Calculated properties

We ran HSE06 on MoRh4 (space group C2/m) and found that its density of states within about 0.4 eV of the Fermi level is 0.806 states/eV per atom. When Cs2WBr6 (space group Fm-3m) is calculated with rVV10, the density of states within about 0.2 eV of the Fermi level is 1.320 states/eV per atom.